Calculated properties

With r2SCAN, we obtain for tetragonal LaRu₂P₂ in No. 139 a resistivity rise at 300 K of 0.36 % per K, a resistivity at 77 K of 8.0 μΩ cm, a resistivity of 8nm wire along best of three axes at 300 K of 32 μΩ cm, a current weighted mean free path at 300 K of 3.3 nm, a Drude lifetime at 300 K of 5.9 fs and an electronic thermal conductivity by Wiedemann Franz at 300 K of 17 W/(m K). With r2SCAN, we obtain for feldspar-type SrGa₂Si₂O₈ a highest polar longitudinal frequency of 1101 cm-1. Calculations on tetragonal K₂NbCl₆ in No. 128 with PBEsol+U yield a strongest infrared line of 316 cm-1, a strongest infrared line's intensity of 671 km/mol, a total infrared intensity of 1503 km/mol and a highest polar longitudinal frequency of 356 cm-1. With r2SCAN, we obtain for monoclinic Ba₂Gd(BO₃)₂Cl in No. 11 a mean phonon frequency (Ba) of 93 cm-1, a mean phonon frequency (Gd) of 143 cm-1, a mean phonon frequency (B) of 897 cm-1, a mean phonon frequency (O) of 454 cm-1 and a mean phonon frequency (Cl) of 121 cm-1. With r2SCAN + spin-orbit coupling, we obtain for holes in Dion–Jacobson RbCa₂Ta₃O₁₀ a highest power factor over relaxation time (300 K) of 20 ×10¹⁰ W/(m K² s), a highest power factor over relaxation time (600 K) of 30 ×10¹⁰ W/(m K² s) and a highest power factor over relaxation time (900 K) of 36 ×10¹⁰ W/(m K² s). With r2SCAN + spin-orbit coupling, we obtain for electrons in triclinic C₆H₆AgClN₄O₄ in No. 2 a Seebeck coefficient at 600 K (doping 1e+18 per cm³) of -738 μV/K, a Seebeck coefficient at 600 K (doping 1e+19 per cm³) of -540 μV/K, a Seebeck coefficient at 600 K (doping 1e+20 per cm³) of -341 μV/K and a Seebeck coefficient at 600 K (doping 1e+21 per cm³) of -141 μV/K. Calculations on cubic V₃Te in No. 223 with r2SCAN yield a rms displacement along one axis at 0 K (V) of 0.039 Å and a rms displacement along one axis at 0 K (Te) of 0.031 Å. With r2SCAN, we obtain for tetragonal NbAs in No. 109 a mean linear thermal expansion at 300 K of 6.5 ppm/K, a mean linear thermal expansion from 300 to 1000 K of 7.0 ppm/K, a fully quasi harmonic thermal expansion at 300 K of 6.7 ppm/K, a mean Gruneisen parameter at 300 K of 1.51, a thermal pressure at 300 K of 3.3 MPa/K and a zero point swelling of 0.33 % of volume. With HSE06 + spin-orbit coupling, we obtain for Cu2ZrTe2Se in C2/m a undoped Seebeck coefficient (300 K) of 382 μV/K, a undoped Seebeck coefficient (600 K) of 157 μV/K and a undoped Seebeck coefficient (900 K) of 102 μV/K. Calculations on monoclinic Ca₂ZrSi₄O₁₂ in No. 11 (at a temperature of 300 K) with r2SCAN yield a frequency below which heat is carried in 100 nm grains (50%) of 77 cm-1 and a frequency below which heat is carried in 100 nm grains (90%) of 433 cm-1. Calculations on holes in monoclinic YCu₂ScTe₄ in No. 10 with HSE06 + spin-orbit coupling yield a Seebeck coefficient at 300 K (doping 1e+18 per cm³) of 349 μV/K, a Seebeck coefficient at 300 K (doping 1e+19 per cm³) of 171 μV/K and a Seebeck coefficient at 300 K (doping 1e+20 per cm³) of 71 μV/K. With HSE06 + spin-orbit coupling, we obtain for holes in vacancy-ordered double perovskite Cs₂PtCl₆ in No. 225 (remark: The holes are so heavy that they may hop rather than move in bands, which the calculation assumes) a Seebeck coefficient at 300 K (doping 1e+18 per cm³) of 746 μV/K, a Seebeck coefficient at 300 K (doping 1e+19 per cm³) of 548 μV/K, a Seebeck coefficient at 300 K (doping 1e+20 per cm³) of 350 μV/K and a Seebeck coefficient at 300 K (doping 1e+21 per cm³) of 150 μV/K. Calculations on tetragonal Cd₃ZnTe₄ in No. 121 (at a temperature of 300 K) with r2SCAN+rVV10 yield a median free path (heat carriers) of 120 nm, a median speed (heat carriers) of 1.7 km/s and a median lifetime (heat carriers) of 86 ps. With r2SCAN+U, we obtain for Ba3Fe2TiO9 in P63mc (at 300 K) a lattice thermal conductivity (a) of 3.1 W/(m K), a lattice thermal conductivity (b) of 3.1 W/(m K) and a lattice thermal conductivity (c) of 3.7 W/(m K). With PBEsol + spin-orbit coupling, we obtain for cubic HfZr₃N in No. 221 a highest phonon energy of 66 meV. With r2SCAN+rVV10, we obtain for monoclinic TaOI₂ in No. 12 (at a temperature of 300 K) a frequency below which heat is carried (50%) of 64 cm-1 and a frequency below which heat is carried (90%) of 191 cm-1.